DFT (r2SCAN) run on RbWSbO6 (space group P4122) finished: magnetic moment per atom = 0.00 Bohr magnetons per atom
DFT (r2SCAN) run on MgZnAl₂Sb₂Te₂ (space group Pm) finished: magnetic moment per atom = 0.00 Bohr magnetons per atom
DFT (r2SCAN) run on Sc2CF2 (space group P-3m1) finished: magnetic moment per atom = 0.00 Bohr magnetons per atom
DFT (r2SCAN) run on LuPaO₄ (space group R3̄m) finished: magnetic moment per atom = 0.00 Bohr magnetons per atom
DFT (r2SCAN) run on MgCu₂Ga (space group P6₃/mmc) finished: magnetic moment per atom = 0.00 Bohr magnetons per atom
DFT (r2SCAN) run on Sc₃AsSe₃ (space group Pm3̄m) finished: magnetic moment per atom = 0.00 Bohr magnetons per atom
DFT (r2SCAN) run on Ti4Be2C5 (space group P-3m1) finished: magnetic moment per atom = 0.00 Bohr magnetons per atom
r2SCAN+U run on Cu₂(NH₃)₄SO₄ (space group I4̄) finished: magnetic moment per atom = 0.00 Bohr magnetons per atom
DFT (r2SCAN) run on BaBi₂O₆ (space group P3̄1m) finished: magnetic moment per atom = 0.00 Bohr magnetons per atom
PBE0 run on Cs2Er2W2SiO12 (space group P212121) (remark: 4f moments left out) finished: magnetic moment per atom = 0.00 Bohr magnetons per atom
DFT (r2SCAN) run on LiCuSb (space group F4̄3m) finished: magnetic moment per atom = 0.00 Bohr magnetons per atom
r2SCAN+rVV10 run on HfGaSb (space group P4/nmm) finished: magnetic moment per atom = 0.00 Bohr magnetons per atom
DFT (r2SCAN) run on LuBr₃ (lutetium bromide) (space group R3̄c) finished: magnetic moment per atom = 0.00 Bohr magnetons per atom
DFT (r2SCAN) run on Lu2PtB3C3Bi (space group R3) finished: magnetic moment per atom = 0.00 Bohr magnetons per atom
DFT (r2SCAN) run on KBa₁₁Ru₃OsH₂₄O₃F (space group Pm) finished: magnetic moment per atom = 0.00 Bohr magnetons per atom
DFT (r2SCAN) run on Mn₂GaAlSi₂ (space group P4mm) finished: magnetic moment per atom = 0.00 Bohr magnetons per atom
hybrid DFT (HSE06) run on PbBi₂MgTi₂O₉ (space group P1) finished: magnetic moment per atom = 0.00 Bohr magnetons per atom
hybrid DFT (HSE06) run on GaAl₃N₄ (space group Pmn2₁) finished: magnetic moment per atom = 0.00 Bohr magnetons per atom
DFT (r2SCAN) run on Gd₃RuO₇ (space group Cmc2₁) (remark: the magnetic order is undecided) finished: magnetic moment per atom = 0.64 Bohr magnetons per atom
DFT (PBEsol) run on ThHfN₂ (space group R3̄m) finished: magnetic moment per atom = 0.00 Bohr magnetons per atom
DFT (r2SCAN) run on Y₅Si₃N₉ (space group Cmce) finished: magnetic moment per atom = 0.00 Bohr magnetons per atom
DFT (r2SCAN) run on Pd₆Au₂O₉ (space group C2/c) finished: magnetic moment per atom = 0.00 Bohr magnetons per atom
DFT (r2SCAN) run on TiNiCu2 (space group I4/mmm) finished: magnetic moment per atom = 0.00 Bohr magnetons per atom
DFT (r2SCAN) run on Ni4InO8 (space group R-3m) (remark: the magnetic order is undecided) finished: magnetic moment per atom = 0.00 Bohr magnetons per atom
DFT (r2SCAN) run on Bi₂Co₃O₉ (space group I23) finished: magnetic moment per atom = 0.21 Bohr magnetons per atom
DFT (r2SCAN) run on Hf3SiC4 (space group R3m) finished: magnetic moment per atom = 0.00 Bohr magnetons per atom
r2SCANh run on GeSi₄As₄ (space group Pa3̄) finished: magnetic moment per atom = 0.00 Bohr magnetons per atom
DFT (r2SCAN) run on LaCu₂Ga₈ (space group I4/mmm) finished: magnetic moment per atom = 0.00 Bohr magnetons per atom
DFT (r2SCAN) run on Ba₂La₂TiTa₂O₁₂ (space group R3̄) finished: magnetic moment per atom = 0.00 Bohr magnetons per atom
DFT (r2SCAN) run on MgSnO₂F₂ (space group Pmma) finished: magnetic moment per atom = 0.00 Bohr magnetons per atom
DFT (r2SCAN) run on PbTaO3F (space group P21/c) finished: magnetic moment per atom = 0.00 Bohr magnetons per atom
DFT (r2SCAN) run on Al5Nb3O12 (space group P63/m) finished: magnetic moment per atom = 0.00 Bohr magnetons per atom